DFT results

According to HSE06, a slab model of the (0001) surface of Cu4Co (about 10 Å thick ({111} on the underlying cubic axes), with Ag for the outermost Cu) (remark: doubtful) has a work function of 4.52 eV.
According to BLYP, a (10-11)-oriented surface of Ir2RuY4 (space group R-3m, #166) (8.1 Å film) has a work function of 1.78 eV.
According to BLYP, a (311)-oriented surface of Ir3Nb (space group Pm-3m, #221) (7.0 Å film) has a work function of 4.03 eV.
According to r2SCAN, a (0001)-oriented surface of Cu2Ir (space group P-3m1, #164) (18.8 Å film) has a work function of 5.19 eV.
At the PBEsol level, the (0001) surface of Fe2Co2Al (space group R-3m) (12.4 Å film) shows a work function of 4.16 eV.
At the r2SCAN+rVV10 level, the (100) surface of FeRhCo2 (space group I-4m2) (5.4 Å film) shows a work function of 4.56 eV.
According to HISS, the (100) surface of NbNiSi2 (space group P4/nmm) (3.5 Å film) (remark: doubtful) has a work function of 4.71 eV.
At the PBEsol level, a (100)-oriented surface of Nb7Ti (space group I4/mmm, #139) (6.9 Å film) shows a work function of 4.71 eV.
At the HSE06 level, a (100)-oriented surface of Sn7Au2Ni4 (space group C2/m, #12) (13.2 Å film) (remark: doubtful) shows a work function of 4.55 eV.
At the r2SCAN level, a (11-20)-oriented surface of V4C3 (space group R-3m, #166) (4.3 Å film) shows a work function of 3.94 eV.
According to r2SCAN, a (100)-oriented surface of Cu2Ag3Co (space group C2/m, #12) (16.4 Å film) has a work function of 4.33 eV.
According to HSE03, the (010) surface of Ba2SrReO6 (space group C2/m) (8.9 Å film) has a work function of 2.60 eV.
At the v2-sregTM level, a slab model of the (100) surface of HfSc5N4 (about 13 Å thick (on the ordered crystal's own axes), with Bi for the outermost Sc) shows a work function of 3.83 eV.
At the PBEsol level, a (10-10) film of Ta2W9Mo (about 8 Å thick ({211} on the underlying cubic axes)) shows a work function of 4.35 eV.
According to PBEsol+SOC, a (100)-oriented surface of InPd2Pu2 (space group P4/mbm, #127) (11.1 Å film) (remark: not the ground state) has a work function of 3.19 eV.
At the HSE12s level, a (110)-oriented surface of BiAu3Mg2 (space group P4/mmm, #123) (4.7 Å film) (remark: doubtful) shows a work function of 3.89 eV.
According to r2SCAN, a slab model of the (010) surface of SnRuLa3 (about 7 Å thick (on the ordered crystal's own axes), with Lu for the outermost La) has a work function of 2.96 eV.
At the r2SCAN+rVV10 level, a (11-20)-oriented surface of NiCo2Hf3Si3 (space group P3m1, #156) (7.9 Å film) shows a work function of 4.02 eV.
At the PBEsol level, the (100) surface of FeRhCu2 (space group I-4m2) (3.7 Å film) shows a work function of 4.66 eV.
At the r2SCAN level, the (10-10) surface of Sc2ZnAl3 (space group P63/mmc) (9.2 Å film) shows a work function of 3.64 eV.
According to HSE06, a (001)-oriented surface of PbLa (space group I4_1/amd, #141) (22.1 Å film) has a work function of 2.87 eV.
At the r2SCAN level, a (100)-oriented surface of Cu2GdSi2 (space group I4/mmm, #139) (7.9 Å film) shows a work function of 4.34 eV.
At the HSE06 level, the (010) surface of TaRh6Pt5 (space group Cmmm) (5.8 Å film) shows a work function of 5.12 eV.
At the HSE06 level, the (110) surface of ScAu2Si (space group Cmcm) (11.1 Å film) shows a work function of 4.76 eV.